DFT results

Crystal; Symmetry; Theory; Directionally averaged hole effective mass (harmonic mean) [mₑ]
LaAlSeS; Pm; r²SCAN; 0.361